Calculated properties

When AuPt₅ (P4/mmm, No. 123) ((001) in-plane biaxial strain of -1.2%) is calculated with optB88-vdW, the atomic volume is 16.0 Å³/atom.